Calculated properties

amorphous In-Ga-Zn oxide (In:Ga:Zn = 2:1:3), 12 O atoms (those within 4 Å of the defect) at an O vacancy holding one H (charge +1; as H on metal; the missing O was bonded to 2 In and 1 Zn; nearest metals Zn at 1.8 Å, In at 2.0 Å, In at 2.3 Å, In at 3.3 Å and Zn at 3.5 Å)
functional: DFT (r2SCAN)
remark: not checked against measurements; a learned potential made the glass; without the cell's charged background, about 0.2 eV higher per unit of positive charge
average initial-state O 1s core-level binding energy shift relative to the same atoms in the defect-free structure: 0.11 eV

amorphous InGaZnO4, 17 O atoms (those within 4 Å of the defect) at an O vacancy holding two H (charge 0; as two H on metals; the missing O was bonded to 3 In and 1 Zn; nearest metals In at 2.1 Å, In at 2.3 Å, Zn at 2.3 Å, In at 2.4 Å and Zn at 2.9 Å)
functional: DFT (r2SCAN)
remark: not checked against measurements; a learned potential made the glass; includes a lasting rearrangement of the glass
average initial-state O 1s core-level binding energy shift relative to the same atoms in the defect-free structure: 0.05 eV

amorphous In-Ga-Zn-O (In:Ga:Zn = 2:1:2), 11 non-hydroxyl O atoms (those within 4 Å of the defect) at interstitial H (charge +1; as a hydroxyl; nearest metals Zn at 2.5 Å, Zn at 2.5 Å, Zn at 2.5 Å, In at 2.6 Å and In at 2.7 Å)
functional: DFT (r2SCAN)
remark: not checked against measurements; a learned potential made the glass; the structure isn't a minimum in HSE06; without the cell's charged background, about 0.2 eV higher per unit of positive charge
average initial-state O 1s core-level binding energy shift relative to the same atoms in the defect-free structure: -0.04 eV

amorphous In-Ga-Zn-O (In:Ga:Zn = 2:1:1), 12 non-hydroxyl O atoms (those within 4 Å of the defect) at interstitial H (charge +1; as a hydroxyl; nearest metals Ga at 2.3 Å, Zn at 2.5 Å, In at 2.7 Å, Ga at 2.7 Å and Zn at 2.8 Å)
functional: DFT (r2SCAN)
remark: not checked against measurements; a learned potential made the glass; without the cell's charged background, about 0.2 eV higher per unit of positive charge
average initial-state O 1s core-level binding energy shift relative to the same atoms in the defect-free structure: 0.16 eV

non-crystalline SiO2 layer over a non-crystalline InGaZnO4 underlayer, model's 9 O atoms bonded to one In, one Si and one Zn in the amorphous SiO2 in a stack
functional: PBEsol on HSE06 geometries
remark: atoms' shifts narrowly missed their lab check; one small model of the interface; includes this model's interface dipole
mean initial-state O 1s binding energy shift relative to the average in the amorphous InGaZnO4 interior: -0.34 eV
minimum O 1s binding-energy shift in the initial-state approximation, referenced to the mean line inside the amorphous InGaZnO4 layer: -0.52 eV
highest initial-state O 1s binding energy shift with respect to the average inside the a-InGaZnO4: -0.11 eV

amorphous In-Ga-Zn-O (In:Ga:Zn = 1:4:1), 12 O atoms (those within 4 Å of the defect) at an O vacancy (charge 0; the missing O was bonded to 1 In and 1 Ga; nearest metals Ga at 1.6 Å, In at 1.7 Å, Ga at 2.8 Å, Zn at 3.0 Å and Ga at 3.7 Å)
functional: DFT (r2SCAN)
remark: not checked against measurements; a learned potential made the glass
average initial-state O 1s core-level binding energy shift relative to the same atoms in the defect-free structure: 0.00 eV

amorphous In2O3, 108 O atoms, defect-free, quenched sample 3
functional: DFT (r2SCAN)
remark: not checked against measurements; a learned potential made the glass
average initial-state O 1s binding energy shift of the 40 atoms coordinated by 3 In, relative to the average over all O atoms: -0.23 eV
average initial-state O 1s binding energy shift of the 67 atoms coordinated by 4 In, relative to the average over all O atoms: 0.13 eV

amorphous gallium-zinc oxide (1:1 Ga:Zn), 12 non-hydroxyl O atoms (those within 4 Å of the defect) at interstitial H (charge -1; as a hydroxyl; nearest metals Ga at 2.3 Å, Zn at 2.5 Å, Zn at 2.8 Å, Zn at 2.9 Å and Zn at 3.0 Å)
functional: DFT (r2SCAN)
remark: not checked against measurements; a learned potential made the glass; metals trap two of the electrons, and in HSE06 such forms are almost never as stable as charge +1; includes a lasting rearrangement of the glass; without the cell's charged background, about 0.2 eV higher per unit of positive charge
average initial-state O 1s core-level binding energy shift relative to the same atoms in the defect-free structure: 0.12 eV